Calculated properties

NaAsTe₂ (space group Pc) | r²SCAN+rVV10 | net magnetic moment μ: 0.00 Bohr magnetons per atom
LaSbTe (space group Pnma) | r²SCAN+D4 | volume: 31.4 Å³ per atom
La₄GeI₅ (space group C2/m) | GGA-PBEsol | ΔHf: -1.34 eV per atom
KCuS (potassium copper sulfide) (space group Pnma) | DD-r²SCANH with spin-orbit coupling | bandgap difference (lowest direct − fundamental, DD-r2SCANH): 0.00 eV
La₃Sb (lanthanum antimonide) (space group Pm3̄n) | r²SCAN | density ρ: 6.76 g cm⁻³ | cohesive energy: 4.18 eV per atom | total DOS at the Fermi energy: 1.006 per eV per atom
Ca₂NiTiO₆ (calcium nickel titanium oxide) (space group C2/m) | r²SCAN | density ρ: 4.48 g cm⁻³ | ΔE vs. competing phases: 42 meV atom⁻¹ | cohesive energy: 5.70 eV per atom
cadmium cyanamide (CdCN₂) (space group R3̄m), compare: mixture | PBEsol against the same mixture | PBEsol decomposition energy ΔE_decomp (compound minus competing-phase mixture): 72 meV atom⁻¹
potassium cadmium fluoride (KCdF₃) (space group R3̄c) | vdW-DF3-opt2 | ΔHf: -2.56 eV per atom
HgPbP₂ (mercury lead phosphide) (space group I4̄2d) | r²SCAN | net magnetic moment μ: 0.00 Bohr magnetons per atom
Hf₂In₅C (hafnium indium carbide) (space group R3̄m) | r²SCAN+rVV10, from the Fermi surface | mean intraband plasma frequency: 5.09 eV
Y₄CI₅ (space group C2/m) | r²SCAN+rVV10, from the optical spectrum | free-carrier plasma frequency ωp: 1.66 eV
HgKSbSe₃ (space group P2₁3) | r²SCAN | net magnetic moment μ: 0.00 Bohr magnetons per atom
NaYHg2 (space group Fm-3m) | r²SCAN | volume: 23.9 Å³ per atom
vanadium diarsenide (VAs₂) (space group C2/m) | r²SCAN | net magnetic moment μ: 0.00 Bohr magnetons per atom
AgSe₂ (silver selenide) (space group Pnnm) | GGA-PBEsol | density ρ: 6.53 g cm⁻³ | total DOS at the Fermi energy: 0.44 per eV per atom
Rb₂Na₃C₂N₇ (space group Fmmm) | r²SCAN | density ρ: 2.87 g cm⁻³ | cohesive energy: 4.26 eV per atom